DFT results

Calculations on rhombohedral Mn<sub>2</sub>Bi<sub>3</sub> [#167] with HSE12 yield a calculated energy gap of 0.00 eV.

Calculations on monoclinic Rb<sub>2</sub>SrSn<sub>2</sub>Se<sub>4</sub>(0 1 0) [#12] (t<sub>film</sub> = 6.3 Å) with HSE06 yield an electron affinity of 2.58 eV.

Calculations on cubic IrBiS [#198] with r²SCAN yield a formation energy from the elements of -0.35 eV/atom.

With r2SCAN+SOC, we obtain for the neutral Mg self-interstitial (Mg<sub>i</sub>) in triclinic BaMg<sub>9</sub>Al<sub>3</sub> [#2] (periodic cell with 26 atoms) a density of states within about 0.4 eV of the Fermi energy of 0.357 states/eV per atom.

With r²SCAN, we obtain for rhombohedral TaNb<sub>2</sub>WC<sub>4</sub>(11-20) [#160] (t<sub>film</sub> = 6.3 Å) a surface energy of 3.02 J/m^2.

Calculations on a neutral vacancy on the Pd sublattice (V<sub>Pd</sub>) in trigonal HfPd<sub>2</sub>P<sub>2</sub> [#164] (30-atom host supercell, chemical potentials taken from the elemental phases) with LDA (remark: doubtful: it includes the strain energy of another functional's geometry) yield a formation enthalpy of 1.47 eV.

With rev-vdW-DF2, we obtain for ZnHg2Se3 [P1] a cell volume per atom of 24.6 Å³ per atom.

Calculations on the (11-20) surface of Cu3Al [P3m1] (5.3 Å film) with rev-vdW-DF2 yield a calculated energy gap of 0.00 eV.

With HSE06, we obtain for tetragonal Zr<sub>4</sub>AlAs(1 0 1) [#124] (t<sub>film</sub> = 6.3 Å) (remark: doubtful: it includes the strain energy of another functional's geometry) a surface energy of 1.87 J/m^2.

With MS-B86bl, we obtain for cubic Pd<sub>4</sub>Al [#198] a density of states within about 0.4 eV of the Fermi energy of 0.706 states/eV per atom.

Calculations on perovskite InCrO<sub>3</sub>(1 0 0) (t<sub>film</sub> = 5.4 Å) with r2SCAN+rVV10 (remark: not the ground state) yield a valence band maximum below the vacuum level of 5.13 eV.

Calculations on tetragonal PdAuAgCu(1 1 0) [#99] (t<sub>film</sub> = 6.1 Å) with LDA (remark: doubtful) yield a density of states within about 0.2 eV of the Fermi energy of 0.320 states/eV per atom.

Calculations on cubic V(0 0 1) [#227] (t<sub>film</sub> = 8.0 Å) with r²SCAN yield a density of states within about 0.2 eV of the Fermi energy of 1.060 states/eV per atom.

Calculations on monoclinic LaPtGe<sub>3</sub> [#10] with r²SCAN yield a minimum distance between any two atoms of 2.448 angstrom.

Calculations on an Al atom occupying an In lattice site (Al<sub>In</sub>) in triclinic CuInBrI<sub>3</sub> [#1] (1-in-5 replacement) with vdW-DF3-opt1 (remark: doubtful: it includes the strain energy of another functional's geometry) yield a ΔE<sub>sub</sub> of -0.91 eV.

Calculations on an Ag atom occupying a Co lattice site (Ag<sub>Co</sub>) in hexagonal TiCoSi [#189] (1-in-9 replacement) with r2SCAN+rVV10 yield a density of states within about 0.4 eV of the Fermi energy of 0.643 states/eV per atom.

Calculations on Pt5Ag3 [Amm2] with r²SCAN yield a density of states within about 0.4 eV of the Fermi energy of 0.706 states/eV per atom.

Calculations on a freestanding sheet of monoclinic InGaSe<sub>3</sub> [#11] (3-layer stack) with rVV10 (remark: doubtful) yield a valence band maximum below the vacuum level of 5.61 eV.

Calculations on Al4NPAs2 [Pmm2] with WC yield a calculated energy gap of 0.00 eV.

Calculations on monoclinic AuAsTe<sub>4</sub> [#12] with BLYP yield a density of states within about 0.2 eV of the Fermi energy of 0.512 states/eV per atom.

With rVV10, we obtain for a neutral vacancy on the S sublattice (V<sub>S</sub>) (site 4 of 4) in trigonal ordered PtSSe<sub>0.75</sub>Te<sub>0.25</sub> [#156] (36-atom host supercell, chemical potentials taken from the elemental phases) a formation enthalpy of 1.83 eV.

Calculations on Ge substituting for Bi (next to 4 Bi and 4 La) in LaGaBi2 [P6/mmm] (1 in 24) with r²SCAN (remark: doubtful) yield a ΔE<sub>sub</sub> of 0.82 eV.

Calculations on rhombohedral Sc<sub>2</sub>BiTe [#166] with BEEF-vdW yield a lowest Γ-point phonon frequency excluding acoustic modes (imaginary reported as negative) of 97.07 cm-1.

With r²SCAN, we obtain for tetragonal SrZrPt<sub>2</sub>(1 1 0) [#123] (t<sub>film</sub> = 9.6 Å) a surface energy of 0.92 J/m^2.